Crystal & System & Method & Remark & Result \\
\hline
amorphous gallium-zinc oxide (5:1 Ga:Zn) & O atom (bonded to 2 Ga and 1 Zn at 1.86 to 1.93 Å), non-defective cell, melt-quench realization 7 & r2SCAN with semicore states & such values missed their lab check; a learned potential made the glass & ¹⁷O C_Q 5.49 MHz \\
amorphous indium-gallium oxide (1:2 In:Ga) & O atom (of a hydroxyl; neighbours In at 2.18 Å (which has 5 O), In at 2.21 Å (5 O); H at 0.970 Å; 0.97 Å from the defect) at interstitial H (charge -1; as a hydroxyl; nearest metals Ga at 2.3 Å, In at 2.5 Å, In at 2.5 Å, In at 2.8 Å and Ga at 3.1 Å) & LAK on r2SCAN geometries & such values missed their lab check; a learned potential made the glass; metals trap two of the electrons, and in HSE06 such forms are almost never as stable as charge +1; includes a lasting rearrangement of the glass & ¹⁷O C_Q 7.10 MHz; electric field gradient asymmetry parameter 0.82 \\
amorphous indium-gallium oxide (3:1 In:Ga) & O atom (of a hydroxyl; neighbours Ga at 1.88 Å (which has 5 O), In at 2.16 Å (6 O), In at 2.63 Å (6 O); H at 0.991 Å; 0.99 Å from the defect) at interstitial H (charge -1; as a hydroxyl; nearest metals Ga at 2.3 Å, Ga at 2.4 Å, In at 2.8 Å, In at 3.0 Å and In at 3.1 Å) & HSE06 on r2SCAN geometries & such values missed their lab check; a learned potential made the glass; it may ionize in a larger cell; metals trap two of the electrons, and in HSE06 such forms are almost never as stable as charge +1; the sign means little, as η is near 1 & ¹⁷O C_Q 5.70 MHz; electric field gradient asymmetry parameter 0.76 \\
amorphous In-Zn oxide (In:Zn = 1:5) & O atom (bonded to 4 Zn; 3.13 Å from the defect) at an O vacancy (charge 0; the missing O was bonded to 2 In and 2 Zn; nearest metals In at 1.2 Å, Zn at 2.0 Å, In at 2.5 Å, Zn at 2.7 Å and Zn at 3.6 Å) & HSE06 on r2SCAN geometries & such values missed their lab check; a learned potential made the glass & ¹⁷O C_Q -1.96 MHz \\
amorphous In-Ga-Zn oxide (In:Ga:Zn = 1:2:1) & O atom (bonded to 1 In and 2 Ga; 3.08 Å from the defect) at an O vacancy (charge +2; the missing O was bonded to 1 In, 1 Ga and 1 Zn; nearest metals In at 2.1 Å, Zn at 2.3 Å, Ga at 2.6 Å, Ga at 3.7 Å and Ga at 3.9 Å) & LAK on r2SCAN geometries & such values missed their lab check; a learned potential made the glass & ¹⁷O C_Q 4.52 MHz \\
amorphous Ga-Zn oxide (Ga:Zn = 2:1) & O atom (bonded to 1 Ga and 3 Zn; to 2 Ga and 3 Zn without the defect; 2.38 Å from the defect) at an O vacancy holding one H (charge -1; as H on metal; the missing O was bonded to 2 Ga and 2 Zn; nearest metals Ga at 1.6 Å, Ga at 2.1 Å, Zn at 2.4 Å, Zn at 3.3 Å and Zn at 3.4 Å) & LAK on r2SCAN geometries & such values missed their lab check; a learned potential made the glass; metals trap two of the electrons; includes a lasting rearrangement of the glass & ¹⁷O C_Q -1.58 MHz \\
amorphous indium-gallium oxide (1:5 In:Ga) & O atom (bonded to 1 In and 2 Ga at 1.82 to 2.21 Å) (the 2nd highest in coupling of 3 such), non-defective cell, melt-quench realization 6 & LAK on r2SCAN geometries & such values missed their lab check; a learned potential made the glass & ¹⁷O C_Q 5.62 MHz \\
amorphous In-Ga-Zn oxide (In:Ga:Zn = 1:4:1) & O atom (bonded to 1 In and 2 Ga; 3.82 Å from the defect) at an O vacancy holding one H (charge +1; as H on metal; the missing O was bonded to 1 In and 2 Ga; nearest metals Ga at 1.8 Å, Ga at 1.9 Å, In at 2.4 Å, Ga at 3.2 Å and Ga at 3.5 Å) & r²SCAN & such values missed their lab check; a learned potential made the glass & ¹⁷O C_Q 5.46 MHz; electric field gradient asymmetry parameter 0.76 \\
Ga$_2$O$_3$ in the amorphous phase & O atom (bonded to 3 Ga; 3.14 Å from the defect) at interstitial H (charge +1; as a hydroxyl; nearest metals Ga at 2.4 Å, Ga at 2.5 Å, Ga at 3.0 Å, Ga at 3.1 Å and Ga at 3.2 Å) & HSE06 on r2SCAN geometries & such values missed their lab check; a learned potential made the glass & ¹⁷O C_Q 6.17 MHz \\
amorphous In-Ga-Zn oxide (In:Ga:Zn = 3:1:1) & O atom (bonded to 3 In and 1 Ga; 2.84 Å from the defect) at an O vacancy holding two H (charge +2; as one H on metal and a hydroxyl; the missing O was bonded to 4 In; nearest metals In at 2.1 Å, In at 2.5 Å, In at 2.6 Å, In at 3.1 Å and In at 3.7 Å) & HSE06 on r2SCAN geometries & such values missed their lab check; a learned potential made the glass; the sign means little, as η is near 1 & ¹⁷O C_Q -3.56 MHz \\
amorphous In-Ga-Zn oxide (In:Ga:Zn = 1:3:6) & O atom (bonded to 1 Ga and 2 Zn; 2.97 Å from the defect) at an O vacancy holding two H (charge +2; as one H on metal and a hydroxyl; the missing O was bonded to 4 Zn; nearest metals Zn at 1.8 Å, Zn at 2.1 Å, Zn at 2.7 Å, Zn at 2.9 Å and Ga at 3.5 Å) & LAK on r2SCAN geometries & such values missed their lab check; a learned potential made the glass & ¹⁷O C_Q 3.89 MHz \\
amorphous 2:3:1 indium-gallium-zinc oxide & O atom (neighbours Ga at 1.81 Å (which has 4 O), In at 2.14 Å (5 O), In at 2.17 Å (4 O); 3.38 Å from the defect) at an O vacancy (charge 0; the missing O was bonded to 3 In; nearest metals In at 1.8 Å, In at 2.0 Å, In at 2.5 Å, Zn at 3.4 Å and Ga at 3.5 Å) & r²SCAN & such values missed their lab check; a learned potential made the glass & ¹⁷O C_Q 4.21 MHz; electric field gradient asymmetry parameter 0.47 \\
amorphous 2:1:3 indium-gallium-zinc oxide & O atom (bonded to 1 In and 3 Zn; 3.07 Å from the defect) at an O vacancy holding two H (charge +2; as one H on metal and a hydroxyl; the missing O was bonded to 3 In and 1 Zn; nearest metals In at 2.0 Å, Zn at 2.3 Å, In at 2.4 Å, In at 2.8 Å and Zn at 2.8 Å) & LAK on r2SCAN geometries & such values missed their lab check; a learned potential made the glass & ¹⁷O C_Q 1.94 MHz \\
a-InGaZnO$_4$ model prepared by cooling at 3 K/ps & O atom (bonded to 1 Ga and 3 Zn; 3.00 Å from the defect) at an O vacancy holding one H (charge -1; as H on metal; the missing O was bonded to 2 In and 1 Zn; nearest metals In at 1.8 Å, In at 1.9 Å, Zn at 2.2 Å, Ga at 3.3 Å and Zn at 3.5 Å) & r²SCAN & such values missed their lab check; a learned potential made the glass; it may ionize in a larger cell; metals trap two of the electrons, and in HSE06 such forms are almost never as stable as charge +1 & ¹⁷O C_Q -3.03 MHz; electric field gradient asymmetry parameter 0.79 \\
amorphous indium-zinc oxide (1:2 In:Zn) & O atom (bonded to 1 In and 3 Zn; 3.22 Å from the defect) at an O vacancy holding two H (charge +2; as one H on metal and a hydroxyl; the missing O was bonded to 1 In and 3 Zn; nearest metals Zn at 1.7 Å, In at 1.9 Å, Zn at 2.2 Å, Zn at 2.7 Å and In at 3.3 Å) & r²SCAN & such values missed their lab check; a learned potential made the glass & ¹⁷O C_Q 2.23 MHz; electric field gradient asymmetry parameter 0.51 \\
amorphous In-Zn oxide (In:Zn = 2:1) & O atom (bonded to 3 In at 2.07 to 2.21 Å), defect-free, quenched sample 6 & r2SCAN with semicore states & such values missed their lab check; a learned potential made the glass & ¹⁷O C_Q 5.05 MHz \\